{"formula": "CaZrSiGeO7", "sg": "P1, triclinic", "xc": "DFT-r2SCAN", "remark": "doubtful: the cell and its end members may not have kept one structure", "energy of mixing from CaZrSi2O7 and CaZrGe2O7 in the C2 structure [meV/atom]": 2.122}